DFT results

Calculations on tetragonal lithium gallium selenide LiGaSe2 (112) (space group P-4m2) with r2SCAN+rVV10 yield an ionization potential (IP) of 6.14 eV.
With r2SCAN+rVV10, we obtain for hexagonal ordered Ge0.25Si0.75C (10-10) (space group P63mc) an ionization potential (IP) of 5.58 eV.
Calculations on trigonal GaScAgYO5 (10-10) (space group P31m) with r²SCAN yield an ionization potential (IP) of 4.97 eV.
With r²SCAN, we obtain for the (100) surface of LaLuB2O6 (space group P-1) an ionization potential (IP) of 5.76 eV.
With r2SCAN+U+rVV10, we obtain for monoclinic iron oxide Fe10O11 (001) (space group C2) an ionization potential (IP) of 4.60 eV.
Calculations on rhombohedral sodium lanthanum telluride NaLaTe2 (10-14) (space group R-3m) with r2SCAN+rVV10 yield an ionization potential (IP) of 5.03 eV.
With r2SCAN+rVV10, we obtain for tetragonal potassium indium aluminum telluride K3In2AlTe6 (110) (space group I4/mcm) an ionization potential (IP) of 3.53 eV.
Calculations on the (10-1) surface of Rb4TiO4 (space group P-1) with r²SCAN yield an ionization potential (IP) of 2.80 eV.
Calculations on rhombohedral SrCaC2O6 (10-14) (space group R-3) with r²SCAN yield an ionization potential (IP) of 5.93 eV.
With r²SCAN, we obtain for monoclinic strontium rhodium tin oxide Sr4RhSn2O10 (100) (space group P21/c) an ionization potential (IP) of 3.21 eV.
Calculations on the (0001) surface of Pb2Mn3O8 (space group R-3m) with r2SCAN+U+rVV10 yield an ionization potential (IP) of 5.24 eV.
Calculations on the (100) surface of Ca2Al2S5 (space group C2/c) with r²SCAN yield an ionization potential (IP) of 6.48 eV.
Calculations on orthorhombic sodium manganese aluminum oxide NaMnAlO4 (010) (space group Pmmn) with r²SCAN yield an ionization potential (IP) of 3.38 eV.
Calculations on the (110) surface of MgCdTe2 (space group I-42d) with r2SCAN+rVV10 yield an ionization potential (IP) of 5.85 eV.
Calculations on PbSb2O6-type SrSb2O6 (0001) with r²SCAN yield an ionization potential (IP) of 4.98 eV.
Calculations on orthorhombic Al3SbAs2 (010) (space group Imm2) with r2SCAN+rVV10 yield an ionization potential (IP) of 5.44 eV.
Calculations on the (20-1) surface of La4PdO7 (space group C2/m) with r²SCAN yield an ionization potential (IP) of 4.41 eV.
With r²SCAN, we obtain for the (001) surface of KOH (space group P21/c) an ionization potential (IP) of 3.94 eV.
With r²SCAN, we obtain for monoclinic Y2TiAs4F30 (001) (space group C2/m) an ionization potential (IP) of 10.94 eV.
With r²SCAN, we obtain for the (121) surface of ScMoO3 (space group Pnma) an ionization potential (IP) of 3.77 eV.
Calculations on orthorhombic ordered CdI1.5Br0.5 (010) (space group Cmc21) with r²SCAN yield an ionization potential (IP) of 6.87 eV.
With r²SCAN, we obtain for hexagonal potassium gold telluride KAuTe (11-24) (space group P63/mmc) an ionization potential (IP) of 4.04 eV.
Calculations on tetragonal magnesium beryllium selenide MgBe4Se5 (210) (space group I-4) with r2SCAN+rVV10 yield an ionization potential (IP) of 6.26 eV.
Calculations on orthorhombic copper scandium oxide CuScO3 (111) (space group Pnma) with r²SCAN yield an ionization potential (IP) of 6.25 eV.
With r²SCAN, we obtain for the (001) surface of CaBAsO5 (space group C2/c) an ionization potential (IP) of 6.43 eV.
With r²SCAN, we obtain for tetragonal ordered Mg0.5Cd0.5S (112) (space group P-4m2) an ionization potential (IP) of 6.51 eV.
With r2SCAN+rVV10, we obtain for the (111) surface of SnS2 (space group Fd-3m) an ionization potential (IP) of 6.01 eV. Measurements on SnS2 (P-3m1) find an ionisation energy of 6.54 eV.
With r²SCAN, we obtain for orthorhombic calcium nickel oxide CaNi2O4 (100) (space group Pbcm) an ionization potential (IP) of 3.41 eV.
With r2SCAN+rVV10, we obtain for the (100) surface of CaBiO2Cl (space group P21/m) an ionization potential (IP) of 6.67 eV.
Calculations on the (100) surface of KCuSnTe2 (space group Pnma) with r2SCAN+rVV10 yield an ionization potential (IP) of 3.20 eV.
Calculations on the (0001) surface of MoTeSe (space group P321) with r2SCAN+rVV10 yield an ionization potential (IP) of 4.49 eV.
With r²SCAN, we obtain for monoclinic Al4CaSiN6 (001) (space group P21) an ionization potential (IP) of 4.30 eV.